DFT results

Q: What does r²SCAN+rVV10 give for the head-to-tail 90° domain wall on (101) in tetragonal PbTiO3?
A: The mean bond length of Pb (inside a domain) is 2.644 Å, the mean bond length of Ti (inside a domain) is 1.929 Å, the mean bond length of Pb (at the wall) is 2.741 Å, the mean bond length of Ti (at the wall) is 2.006 Å, the mean bond length of Pb (at the moving wall's transition state) is 2.755 Å and the mean bond length of Ti (at the moving wall's transition state) is 1.967 Å.